crystal & case & method & remark & ΔG° at 25 °C [kJ/mol] \\
\hline
aqueous conversion of [Ru(C6H4O2)2(H2O)2]⁻ (octahedral, doublet, ligand bound by 4 phenolic O) to [Ru(C6H4O2)2]⁻ (square planar, quartet, ligand bound by 4 phenolic O) & balanced by liquid water; ligand, in any protonation state: catecholate & PBE0-D3(BJ)/SMD//B3LYP-D4 with no outer waters & not checked against measurements & 9.1 \\
the aqueous conversion of H2P2O7²⁻ (singlet, protonated at phosphoryl O ×2) to H2P2O7²⁻ (singlet, closed by a hydrogen bond from an acidic OH to another of its oxygens, protonated at phosphoryl O ×2) & ligand, in any protonation state: pyrophosphate & ωB97M-V/SMD//B3LYP-D4 with 12 explicit outer waters and a learned potential's vibrations & not checked against measurements; unsure by about 10 kJ/mol & 14.0 \\
aqueous conversion of [Zn(CN)(H2O)5]⁺ (octahedral, singlet, ligand bound by 1 C) to [Zn(CN)(H2O)3]⁺ (tetrahedral, singlet, ligand bound by 1 C) & balanced by liquid water; ligand, in any protonation state: cyanide & PBE0-D3(BJ)/SMD//B3LYP-D4 with no outer waters & not checked against measurements & -2.6 \\
aqueous conversion of [Si(C2H4NO2)(OH)3] (trigonal bipyramidal, singlet, ligand bound by 1 O on N and 1 carbonyl O, protonated at amide N) to [Si(C2H4NO2)(OH)3] (tetrahedral, singlet, ligand bound by 1 O on N, protonated at amide N) & ligand, in any protonation state: acetohydroxamate & ωB97M-V/SMD//B3LYP-D4 with 12 explicit outer waters and a learned potential's vibrations & not checked against measurements; unsure by about 10 kJ/mol & 14.0 \\
aqueous conversion of [CdCl2(H2O)4] (octahedral, singlet) to [CdCl2(H2O)2] (tetrahedral, singlet) & H₂O(l) used to balance the equation & r2SCAN-D4/SMD//B3LYP-D4 with no outer waters & not checked against measurements & -2.9 \\
aqueous conversion of [Cu(C3H2O4)(OH)(H2O)2]⁻ (square pyramidal, doublet, ligand bound by 2 carboxyl O) to [Cu(C3H2O4)(OH)(H2O)]⁻ (square planar, doublet, ligand bound by 2 carboxyl O) & balanced by liquid water; ligand, in any protonation state: malonate & PBE0-D3(BJ)/SMD//B3LYP-D4 with no outer waters & not checked against measurements & -4.7 \\
aqueous conversion of [Cu(NH3)(OH)(H2O)3]⁺ (square pyramidal, doublet) to [Cu(NH3)(OH)(H2O)2]⁺ (square planar, doublet) & H₂O(l) used to balance the equation & ωB97M-V/SMD//B3LYP-D4 with no outer waters & not checked against measurements & 2.4 \\
aqueous conversion of [Hg(C3H4N2)(H2O)5]²⁺ (distorted octahedral, singlet, ligand bound by 1 ring N, protonated at ring N) to [Hg(C3H4N2)(H2O)3]²⁺ (seesaw, singlet, ligand bound by 1 ring N, protonated at ring N) & balanced by liquid water; ligand, in any protonation state: imidazole & ωB97M-V/SMD//B3LYP-D4 with no outer waters & not checked against measurements & -4.2 \\
the aqueous conversion of [GaCl5]²⁻ (trigonal bipyramidal, singlet) to [GaCl5(H2O)]²⁻ (octahedral, singlet) & balanced by liquid water & r2SCAN-D4/SMD//B3LYP-D4 with no outer waters & not checked against measurements & 21.9 \\
aqueous conversion of [Sn(C6H6O7)(OH)2(H2O)2] (distorted octahedral, singlet, ligand bound by 1 alcohol O and 1 carboxyl O, protonated at carboxyl O ×2) to [Sn(C6H5O7)(OH)(H2O)2] (octahedral, singlet, ligand bound by 1 alcohol O and 2 carboxyl O, protonated at carboxyl O) & balanced by liquid water; ligand, in any protonation state: citrate & PBE0-D3(BJ)/SMD//B3LYP-D4 with no outer waters & not checked against measurements & -1.3 \\
the aqueous conversion of [Al(C4H4O6)(H2O)4]⁺ (octahedral, singlet, ligand bound by 1 alcohol O and 1 carboxyl O, protonated at alcohol O and carboxyl O) to [Al(C4H4O6)(H2O)5]⁺ (octahedral, singlet, ligand bound by 1 carboxyl O, protonated at alcohol O ×2) & balanced by liquid water; ligand, in any protonation state: L-tartrate & LC-ωPBE-D3(BJ)/SMD//B3LYP-D4 with no outer waters & not checked against measurements & 25.6 \\
aqueous conversion of [Cu(NH2OH)(H2O)3]⁺ (roughly seesaw, singlet, ligand bound by 1 amine N, protonated at O on N) to [Cu(NH2OH)(H2O)]⁺ (linear, singlet, ligand bound by 1 amine N, protonated at O on N) & balanced by liquid water; ligand, in any protonation state: hydroxylamine & PBE0-D3(BJ)/SMD//B3LYP-D4 with no outer waters & not checked against measurements & -4.9 \\